1. HfSeTe (space group P2_1/m, no. 11): LDA density of states within about 0.2 eV of the Fermi energy 0.143 states/eV per atom
2. NiAs-type titanium(II) sulfide, substitutional Bi impurity at the Ti site (Bi_Ti), 1 of 18 replaced: HISS density of states within about 0.4 eV of the Fermi energy 0.392 states/eV per atom
3. AsSc2Se (space group P4/mmm, no. 123): r²SCAN density of states within about 0.4 eV of the Fermi energy 0.382 states/eV per atom
4. Bi3InS6 (space group P21/m), (010) surface, 8.0 Å film: SCAN+rVV10 theoretical minimum direct band gap 1.499 eV
5. CsCl-type InRh, substitutional Bi impurity at the In site (Bi_In), 1 of 16 replaced: BLYP (remark: doubtful: it includes the strain energy of another functional's geometry) ΔE_sub 1.60 eV
6. VO2 (space group Pbca): WC theoretical bandgap 0.00 eV; vs measured: VO2 (monoclinic, P21/c): band gap 0.7 eV (low-temperature semiconducting phase)
7. InLaPdPt, thin film exposing the (10-10) face, approx. thickness 8 Å, Lu instead of the outermost La: rMS-RPBEl density of states within about 0.2 eV of the Fermi energy 0.578 states/eV per atom
8. GaSbO4 (gallium antimonate) (space group C2/m, no. 12): HSE06 mean interatomic distance between gallium and its 6 nearest neighbouring atoms 2.012 angstrom